First-principles data

We ran vdW-DF-cx on TiPd2Zn [P4/mmm] and found that its DOS within ~0.2 eV of EF is 0.944 states/eV per atom and its mean Fermi speed is 2.618 10⁵ m/s.